compound, space group, system, functional, remark, result
ordered Hf0.5Zr0.5O2, Pc, "C-for-O substitution paired with an Y-for-Hf substitution (C_O–Y_Hf), polar orthorhombic phase, Hf and Zr in alternate (001) planes, charge 0, spin 1/2, on the O site with 2 Hf and 2 Zr at a mean 2.19 Å, about C1 symmetry, nucleus: O with 2 Zr at 2.03 to 2.17 Å and 1 Hf at 2.11 Å, 2.69 Å from the atom with the most spin", hybrid DFT (HSE06), this charge is never the stable one, isotropic ¹⁷O hyperfine constant A_iso -12.1 MHz; ¹⁷O anisotropic hfi parameter (A∥ − a)/2 -5.14 MHz; ¹⁷O nuclear quadrupole coupling e²Qq/h 1.47 MHz; electric field gradient asymmetry parameter 0.41; N↑ − N↓ in the atom's Voronoi cell 0.036 electrons; PAW-sphere s spin population of the atom 0.001 electrons
monoclinic ZrO2, P21/c, "F on O's site next to Ti on Zr's site, charge -1, spin 1, on the O site with 3 Zr at a mean 2.09 Å, about C1 symmetry, nucleus: O with 2 Zr at 1.99 to 2.07 Å and 1 Ti at 2.14 Å, 2.14 Å from the atom with the most spin", hybrid DFT (HSE06), -, isotropic ¹⁷O hyperfine constant A_iso 3.66 MHz; ¹⁷O anisotropic hfi parameter (A∥ − a)/2 0.38 MHz; ¹⁷O nuclear quadrupole coupling e²Qq/h -0.59 MHz; electric field gradient asymmetry parameter 0.79; N↑ − N↓ in the atom's Voronoi cell 0.038 electrons; PAW-sphere s spin population of the atom -0.001 electrons
ferroelectric orthorhombic HfO2, -, "Sc-for-Hf substitution (Sc_Hf), charge 0, spin 1/2, about C1 symmetry, nucleus: O with 3 Hf at 2.03 to 2.21 Å, 2.59 Å from the atom with the most spin", PBEsol on HSE06 geometries, "a lower, rearranged state exists; the electron may be partly the host's own", isotropic ¹⁷O hyperfine constant A_iso -8.61 MHz; ¹⁷O anisotropic hfi parameter (A∥ − a)/2 -18.2 MHz; ¹⁷O nuclear quadrupole coupling e²Qq/h 1.81 MHz; N↑ − N↓ in the atom's Voronoi cell 0.116 electrons
alpha-Al2O3, R-3c, "Cl on O's site next to Zr on Al's site, charge +1, spin 1/2, about C1 symmetry, nucleus: O with 3 Al at 1.85 to 2.04 Å and 1 Zr at 2.20 Å, 2.2 Å from the atom with the most spin", DD-PBE0 on HSE06 geometries, -, isotropic ¹⁷O hyperfine constant A_iso -2.71 MHz; ¹⁷O anisotropic hfi parameter (A∥ − a)/2 -3.32 MHz; ¹⁷O nuclear quadrupole coupling e²Qq/h 2.36 MHz; N↑ − N↓ in the atom's Voronoi cell 0.036 electrons